DFT results

Cs4RbAu2Cl3 (space group P4/mmm)
functional: r²SCAN+rVV10
density ρ: 5.40 g/cm³
energy relative to competing phases: 7 meV/atom
crystal binding energy relative to isolated atoms: 3.06 eV atom⁻¹